First-principles data

We ran TASK on V_O near the a-ZrO2/a-SiO2 interface (d_int = 1.2 Å (in a-ZrO2, from interface #1)) (remark: one site in one model; a metastable level in HSE06; the same calculation in HSE06 missed its lab check) and found that its Fermi level above the amorphous ZrO2 VBM at which charge states +1 and 0 have equal formation energy is 3.37 eV. When H-decorated O vacancy near the interface of amorphous ZrO2 on amorphous Al2O3 (d_int = 5.2 Å (in a-Al2O3, from interface #1)) is calculated with r2SCAN (remark: one site in one model; the glass itself may hold the carrier; includes a wider rearrangement of the stack; its depth differs with its charge; the same calculation in HSE06 missed its lab check), the Fermi level above the amorphous ZrO2 VBM at which charge states +1 and -1 have equal formation energy is 3.63 eV.